Computed values

NbC (Fm-3m), Ni migration by the vacancy mechanism, on Nb's site, paired with a vacancy of Nb
functional: DFT (r2SCAN)
Bader charge of Ni (in the lowest state): 0.82 e
magnetic moment of Ni (in the lowest state): 1.13 μB
relaxation volume (in the lowest state): -5.6 Å³
shortest Ni-C distance (in the lowest state): 2.14 Å